- MgAg6Al in P-6m2, no. 187: GGA-PBEsol resistivity at 300 K 5.9 μΩ cm